DFT results

- α-cristobalite SiO2(101) surface with 4.9 single silanol groups per nm², band of the O-H stretch of hydrogen-bonded OH bonded to Si (the higher in wavenumber of 2 such; one mode per cell) at the reacting site after the step Hf-O-H* + SiCl4 → Hf-O-SiCl3* + HCl (earlier: HfCl4 binds at O-H and loses Cl as HCl, then H2O replaces the grafted group's Cl with OH, releasing HCl (three times)), 1.6 nm² per periodic cell: rev-vdW-DF2 (remark: not checked against measurements; the product may have lower forms) absolute IR intensity A per cell (E-field perpendicular to the surface) 240 km/mol
- a-InGaZnO4 (cooling rate 3 K/ps), O atom (bonded to 3 In and 1 Zn at 1.97 to 2.29 Å), pristine structure from quench run 4: r2SCAN meta-GGA (remark: such values missed their lab check; a learned potential made the glass) NQCC C_Q for ¹⁷O -1.57 MHz, EFG asymmetry parameter η 0.75
- the gas-phase dissociation SiF2 → SiF + F: PBE0-D3(BJ)//ωB97X-D3(BJ) (remark: not checked against measurements) bond dissociation energy (BDE) at 0 K 6.39 eV
- SiC [P63mc], interstitial Ni at the C core of the basal 90° Shockley partial, 4H polytype, Burgers vector 1/3⟨1-100⟩, line along ⟨11-20⟩, glide plane (0001), core structure: glide set, with the double-period reconstruction, one defect per 12.3 Å of line: HSE06 on r2SCAN geometries (remark: the same calculation in r2SCAN missed its lab check in Si) defect–dislocation binding energy for q = 0, positive for attraction 2.34 eV, defect–dislocation binding energy for q = +1, positive for attraction 2.65 eV
- bond scission of adsorbed MoO2F2 that gives MoOF2* and O* on molybdenum (111): harmonic transition-state theory on rev-vdW-DF2 (remark: this method missed its lab check on barriers) lg(k_fwd/s⁻¹) at 200 °C 5.8, lg(k_fwd/s⁻¹) at 300 °C 7.1, lg(k_fwd/s⁻¹) at 400 °C 8.0, base-10 logarithm of the per-site reverse rate constant in s⁻¹ at 300 °C and unit coverages 6.3, log₁₀ of the surface reaction probability per collision from the gas phase at 300 °C 0.0
- fluorinated α-Al2O3(1-102), with 8.2 terminal F and 8.2 bridging F per nm², band of the Al-F stretch of F bonded to Al (mixed with the motion of the slab's own bonds; the higher in wavenumber of 2 such; one mode per cell), 1.2 nm² per periodic cell: rev-vdW-DF2 average bond length for the stretching mode 1.639 angstrom
- Er-doped rocksalt GaN with 16.7% of the cation sites substituted, σ = 0, single SQS configuration, Ga40Er8N48: r2SCAN+rVV10 volume per cation 21.36 Å^3
- hexagonal MoSi2(10-11) surface (Si-terminated) containing one As-on-Mo point defect at a depth of 1.7 Å, relaxed As position: off-site: rev-vdW-DF2 (remark: this method missed its lab check on pure metals; metastable, as the impurity lies lower away from the site) E_form(As_Mo) with respect to AsH3(g) − 3/2 H2(g) and solid Mo 0.94 eV, segregation energy relative to the equivalent site 4.6 Å below the surface (negative if this site is favored) -2.89 eV
- uncovered (111) face of iridium, surface Ir atom (bonded to 9 Ir, and to C of the adsorbate; 0.1 Å above the adsorbate-free surface's top heavy atom) beside reacted Ru(EtCp)2 (split into C14H17Ru (on Ir) and H (on Ir)), coverage 0.98 × 10¹⁴ cm⁻²: r2SCAN on r2SCAN+rVV10 geometries (remark: other products may be lower) net Bader charge of the iridium atom in the ground state 0.05 e, final-state partial charge on Ir from Bader analysis, including the charge of the core hole -0.12 e
- RuCl(CO) adsorbate on Al-terminated RuAl(100) bearing 5.6 C atoms nm⁻², slab cell with a surface area of 1.07 nm²: rev-vdW-DF2 (remark: the surface itself rearranges; the layer rearranges into a higher form than its reference, and a lower one may exist) shortest adsorbate-to-substrate Ru–Al bond distance 2.41 angstrom, shortest adsorbate-to-substrate C–Al bond distance 2.47 angstrom, shortest adsorbate-to-substrate O–Al bond distance 1.88 angstrom, shortest adsorbate-to-substrate Cl–Al bond distance 2.31 angstrom, Ru–C bond length in the adsorbate 1.80 angstrom, C–O bond length in the adsorbate 1.25 angstrom
- gaseous SiF(SMe), name: fluoro(methanethiolato)silicon: ωB97M-V//ωB97X-D3(BJ) (remark: not checked against measurements) ionization energy (adiabatic) 9.05 eV
- Y-doped SrHfO3 perovskite with 1 Y on Hf sites and 1 interstitial hydrogen per 8 f.u., most stable configuration found, fully relaxed, P1 symmetry, pseudocubic a ≤ b ≤ c: DFT-LDA (remark: the same calculation in r2SCAN+rVV10 missed its lab check) soft-mode frequency ω_s in the a direction 197 cm⁻¹, polar soft-mode frequency ω_SM along b 199 cm⁻¹, ω_soft (E ∥ c) 252 cm⁻¹, soft-mode fraction of the ionic dielectric constant along a 0.16, soft-mode dielectric strength normalised to the sum over all polar phonons (E ∥ b) 0.08, relative weight of the soft mode in the phonon part of the permittivity (E ∥ c) 0.10